{"compound": "*CoHCl + *H → *CoCl + *H2 on the mixed Al/Co-terminated CoAl(110) surface", "method": "optB88-vdW//rev-vdW-DF2", "remark": "this method puts whole depositions too far uphill; the program warned about an electronic state", "reaction energy (each species adsorbed separately) [eV]": 0.99}
{"compound": "surface reaction HBr(ads) → Br(ads) + H(ads) on Si-terminated Mo5Si3(110)", "method": "r2SCAN+rVV10//rev-vdW-DF2", "remark": "the same calculation in rev-vdW-DF2 missed its lab check; no saddle was found on the path", "energy of the proposed path's top above the adsorbed reactant [eV]": 0.00, "energy of the proposed path's top relative to the gas-phase reactant [eV]": -0.31}
{"compound": "the aqueous cleavage of the Si-N bond of Si(NH2)3-NH2 (a cluster model of silicon nitride) by water (helped by acetic acid)", "system": "3 further explicit waters, etchant at 1 mol/L, associative path", "method": "r2SCAN-D4/SMD//B3LYP-D4", "remark": "this method missed its lab check", "Gibbs energy of the fourth intermediate relative to the separated reactants (adduct, 25 °C) [kJ/mol]": -72.4, "Gibbs energy of the fifth intermediate relative to the separated reactants (adduct, 25 °C) [kJ/mol]": -75.4, "Gibbs energy of the fourth transition state relative to the separated reactants (Si-N breaks, 25 °C) [kJ/mol]": -38.4, "Gibbs energy of the product complex relative to the separated reactants (25 °C) [kJ/mol]": -113.9}
{"compound": "bixbyite In2O3", "space_group": "Ia-3", "system": "N on O's site next to Si on In's site, charge +3, spin 1/2, on the In site with 6 O at a mean 2.19 Å, about C1 symmetry, nucleus: Si with 4 O at 1.73 to 1.82 Å and 1 N at 1.79 Å, part of the defect, 1.79 Å from the atom with the most spin", "method": "hybrid DFT (HSE06)", "remark": "the isotropic part lacks core polarization", "isotropic ²⁹Si hyperfine coupling a [MHz]": 33.3, "axial ²⁹Si hyperfine coupling b (A∥ = a + 2b) [MHz]": -0.18}
{"compound": "freestanding (100)-oriented Hf0.5Zr0.5O2 thin film 8 cation layers thick, cut from the ferroelectric orthorhombic Pca2_1 phase", "system": "spontaneous polarization along c, Hf/Zr/Hf/Zr plane sequence, bare slab", "method": "r2SCAN+rVV10", "remark": "not checked against measurements", "surface energy (mean of both faces) [J/m2]": 1.88, "energy relative to the bulk monoclinic (P21/c) phase [meV per cation]": 413.2, "energy of the crystal that it was cut from relative to the bulk monoclinic (P21/c) phase [meV per cation]": 38.7, "vacuum level at the polarization's positive face minus that at its negative face [eV]": -0.30}
{"compound": "sinoite (Si2N2O)", "system": "V_O-V_O complex, charge -1, spin 1/2, about Cs symmetry, nucleus: Si with 3 N at 1.76 to 1.83 Å and 1 Si at 2.44 Å, with the most spin, mean of 2 alike", "method": "hybrid DFT (HSE06)", "remark": "the isotropic part lacks core polarization", "principal ²⁹Si hyperfine value (smallest in size) [MHz]": -12.6, "principal ²⁹Si hyperfine value (middle in size) [MHz]": 16.9, "principal ²⁹Si hyperfine value (largest in size) [MHz]": 19.0}
{"compound": "gaseous AlH2(AsH3)⁻", "system": "anion of: (arsine)dihydridoaluminium", "method": "ωB97M-V//ωB97X-D3(BJ)", "ground-state spin multiplicity": 1}
{"compound": "unpassivated clean GaN(10-10) surface", "system": "reaction Ga(CH3)3(g) → Ga(CH3)2* + CH3* (dissociative adsorption; Ga(CH3)2 goes to the N atom and CH3 to the Al atom) at two bonded surface atoms (bare Al and bare N), periodic surface cell, 1.32 nm²", "method": "ωB97M-V//r2SCAN+rVV10", "remark": "not checked against measurements", "reaction energy (from the separated reactants to the product) [eV]": -2.58}